| formula | space group | case | functional | result |
|---|---|---|---|---|
| α-Ti3C2Si | - | neutral carbon vacancy (V(C)), 48 atoms per supercell, pure elements as reference | PBEsol | formation energy 2.3 eV |
| (11-20)-oriented AgCuCl2 surface | P3m1 | d_slab = 5.9 Å | PBE | conduction band minimum below the vacuum level 4.0 eV |